Co (P63/mmc) / GGA-PBEsol / atomic magnetic moment of Co 1.63 μB